Simulation summary

At the DFT-LDA level, WSTe [R3m] shows a volume of 20.1 Å³ per atom.